Calculated properties

At the a mean-field microkinetic model on rev-vdW-DF2 (worse than guessing on published processes) level, thermal ALD of Mo on Mo(110) from MoO2Br2, then (CH3)2NNH2 (doses: 10 Pa for 2 s then 100 Pa for 10 s, with 5 s purges) (remark: this model missed its lab check; saturation is unsure, as dense layers rebuild the surface; no growth of Mo; that may be false, as this functional puts deposition too far uphill) shows a net Mo growth per cycle (100 °C) of 0.00 atoms/nm² and a net Mo growth per cycle (200 °C) of 0.00 atoms/nm².
According to binary-encounter-Bethe (BEB) theory on Hartree-Fock orbitals with an ωB97M-V threshold, gaseous HfCl3(StBu) (name: (tert-butanethiolato)trichlorohafnium) (remark: not checked against measurements; Hartree-Fock's electronic state may differ from DFT's) has a total electron-impact ionization cross section at 70 eV of 25.8 Å², a total electron-impact ionization cross section at 100 eV of 25.0 Å², a total electron-impact ionization cross section at 200 eV of 19.6 Å², a total electron-impact ionization cross section at 500 eV of 11.3 Å² and a total electron-impact ionization cross section at 1000 eV of 6.84 Å².
According to transition-state theory on optB88-vdW//r2SCAN+rVV10 (no better than guessing on published processes), the initial uptake of Mo(CO)6 after the inhibitor benzaldehyde (100 Pa; a layer with a one-molecule gap in each cell wherever it stays) on W(110) (bare) against a-Si3N4 terminated by NH2 at 4.3 per nm² and NH at 4.3 per nm² (precursor supplied at 10 Pa) (remark: r2SCAN+rVV10 missed its lab check on sticking probabilities; first steps on ideal surfaces, not a film's selectivity; one patch of a glass that a learned potential made; the slab has a lower form; this approach missed its lab check on selectivity; uptake on W(110) may be too high) has a log10 of the uptake rate on W(110) over that on Si3N4 (150 °C) of 10.4, a log10 of the uptake rate on W(110) over that on Si3N4 (250 °C) of 9.2 and a log10 of the uptake rate on W(110) over that on Si3N4 (350 °C) of 8.4.
At the r2SCAN+rVV10 level, pentanenitrile adsorbed on methylated amorphous SiO2 (a model of SiOCH), with 2.8 Si-CH3 and 1.4 OH per nm² (1.45 nm² cell) (remark: not checked against measurements; one patch of a glass that a learned potential made; the slab may have a lower form) shows a molecular adsorption energy (negative if bound) of -0.90 eV.